Computed values

When the neutral point defect In(Pt) (site 1 of 3) in Pt₅In₂ [Cccm] (28-atom cell) is calculated with hybrid DFT (HSE06), the average DOS within approximately ±0.4 eV of the Fermi level is 0.323 states/eV per atom.
When the neutral point defect Mo(Ti) (site 1 of 2) in Ti₂WMoS₈ [Pmm2] (24-atom cell) is calculated with LDA (VWN), the average DOS within approximately ±0.4 eV of the Fermi level is 0.534 states/eV per atom.
When gamma-TiAl [P4/mmm] is calculated with DFT (r2SCAN), the average DOS within approximately ±0.4 eV of the Fermi level is 0.808 states/eV per atom.
We ran DFT (r2SCAN) on the point defect Bi(As) (4-fold site) in Ca₂MgRh₄As₃ [P4̄m2] (1 in 12) and found that its average DOS within approximately ±0.4 eV of the Fermi level is 0.440 states/eV per atom.
We ran AM05 on a neutral Hf-on-Ti antisite in Hf2Ti2CN3 [P4/mmm] (32-atom cell) and found that its average DOS within approximately ±0.4 eV of the Fermi level is 0.344 states/eV per atom.
When AgAl₅ [P3̄m1] is calculated with r2SCAN+rVV10, the average DOS within approximately ±0.4 eV of the Fermi level is 0.361 states/eV per atom.
When a neutral Hf-on-Al antisite in Hf3PdNiAuAl3 [P3] (27-atom cell) is calculated with DFT (PBEsol), the average DOS within approximately ±0.4 eV of the Fermi level is 0.607 states/eV per atom.
When Mg₂ZrAu₂Ga₂ [C2/m] is calculated with DFT (r2SCAN), the average DOS within approximately ±0.4 eV of the Fermi level is 0.396 states/eV per atom.